Task: estimate the BEEF-vdW result for NiCr2SnO6 [R3, #146].
Answer: electron band mass 3.39 m_e

Q: What does r2SCAN+rVV10 give for Sr2TaNbN2O4 [P4cc, #103] (at 7.5 GPa)?
A: The electron band mass is 0.55 m_e.

Task: estimate the rev-vdW-DF2 result for GaBr2 [C2/m] (at 3 GPa).
Answer: electron band mass 0.30 m_e

Task: estimate the r²SCAN result for Sr5N2Se2 [C2/m].
Answer: electron band mass 0.28 m_e

Task: estimate the GGA-PBEsol result for Cd4SnSe5 [I-4, #82].
Answer: electron band mass 0.89 m_e

Task: estimate the MN12-SX result for Rb3AsS4 [I-43m, #217].
Answer: electron band mass 0.41 m_e

Q: What does EV93 give for GeAt2 [P6_3mc, #186]?
A: The electron band mass is 0.21 m_e.

Task: estimate the TASK result for Cs4RbAuO2Se [P4/mmm, #123].
Answer: electron band mass 1.02 m_e

Task: estimate the WC result for AgCuAl2S4 [I-42m, #121].
Answer: electron band mass 0.21 m_e

Task: estimate the r²SCAN result for chalcopyrite CdSiAs2 [I-42d, #122] (-1.5% biaxial strain in the (100) plane).
Answer: electron band mass 0.08 m_e

Task: estimate the rVV10 result for C6H6O7 [P2_12_12_1, #19] (at 1.5 GPa) (remark: doubtful).
Answer: electron band mass 5.29 m_e

Q: What does r²SCAN give for Pb4SSeTe2 [Imma] (+1.5% shear strain between [010] and [001])?
A: The electron band mass is 0.15 m_e.

Task: estimate the GGA-PBEsol result for LiGaS2 [I-42d, #122].
Answer: electron band mass 0.33 m_e

Q: What does rev-vdW-DF2 give for MgTe [R-3m]?
A: The electron band mass is 0.17 m_e.

Q: What does r2SCAN+D3(BJ) give for BiAs7O12 [P1]?
A: The electron band mass is 1.32 m_e.

Q: What does GGA-PBEsol give for guanajuatite (Bi2Se3) (+1.5% biaxial strain in the (001) plane)?
A: The electron band mass is 0.18 m_e.
Experimentally, unstrained Bi2Se3 (R-3m) has an electron mass of 0.155 m_e.

Task: estimate the optB88-vdW result for PoBiBr [P3m1, #156] (+3% uniaxial strain along [11-20], other dimensions held).
Answer: electron band mass 0.14 m_e

Q: What does r²SCAN give for Li3GaN2 [Ia-3, #206] (-3% biaxial strain in the (110) plane, other dimensions held)?
A: The electron band mass is 0.38 m_e.

Task: estimate the LDA (VWN) result for cubic SrSnO3 [Pm-3m, #221] (-1.5% biaxial strain in the (111) plane).
Answer: electron band mass 0.21 m_e

Task: estimate the r2SCAN+rVV10 result for C5H12Cl2N2Pd [P2_12_12_1, #19].
Answer: electron band mass 4.09 m_e

Task: estimate the GGA-PBEsol result for coesite (SiO2) [C2/c].
Answer: electron band mass 0.47 m_e
In the lab, SiO2 (amorphous) shows an electron mass of 0.5 m_e (film, tunnelling effective mass, thermally grown thin oxide, Fowler-Nordheim tunnelling).

Task: estimate the rev-vdW-DF2 result for AgSbO2 [Pma2, #28].
Answer: electron band mass 0.34 m_e

Q: What does rev-vdW-DF2 give for GaBN2 [P-6m2, #187]?
A: The electron band mass is 0.58 m_e.

Q: What does HSE give for BaCu2GeS4 [I222]?
A: The electron band mass is 0.42 m_e.

Q: What does HSE give for 6H-SiC (+5.4% shear strain between [11-20] and [1-100]) (remark: doubtful: the result may have an error that comes from the set-up or the analysis)?
A: The electron band mass is 0.40 m_e.
When unstrained SiC (6H, P63mc) is measured, the electron mass is 0.61 m_e.

Task: estimate the r²SCAN result for double perovskite Ba2YSbO6 [Fm-3m, #225] (+6.75% shear strain between [110] and [001]).
Answer: electron band mass 0.43 m_e

Q: What does SCAN give for LuAgS2 [I4_1md, #109] (at 6 GPa) (remark: doubtful: the result may have an error that comes from the set-up or the analysis)?
A: The electron band mass is 0.38 m_e.

Task: estimate the GGA-PBEsol result for LiAlS2 [R3m, #160].
Answer: electron band mass 0.38 m_e

Q: What does r2SCAN+D3(BJ) give for C6H16B2Cl4N2 [P-1, #2]?
A: The electron band mass is 1.09 m_e.

Task: estimate the r2SCAN-L result for Pb3S2Te [Immm, #71] (remark: doubtful).
Answer: electron band mass 0.18 m_e

Q: What does r2SCAN+D3(BJ)-ATM give for C2N2S [Pbca] (+2% biaxial strain in the (100) plane)?
A: The electron band mass is 1.70 m_e.

Task: estimate the HSE12s result for C10H14N4O3 [P-1, #2] (at 2 GPa).
Answer: electron band mass 1.35 m_e